DFT results

1. TaVFe4 (F-43m, #216), neutral tantalum vacancy defect, 24-atom host supercell: PBEsol+SOC (remark: doubtful) density of states N(E) averaged over approximately E_F ± 0.4 eV 1.185 states/eV per atom, largest single-atom μ_orb (magnitude) 0.073 μ_B
2. Ta2MoSi2 (P4/mbm), (100) surface, 6.5 Å film: HSE03 electron affinity (EA) 4.42 eV